compound  space group  theory  volume [A^3/atom]
monoclinic Ag<sub>2</sub>CuC<sub>3</sub>N<sub>3</sub>Se<sub>3</sub>  Cm  r2SCAN  23.3
cubic AuK  Fm-3m  HSE06  40.2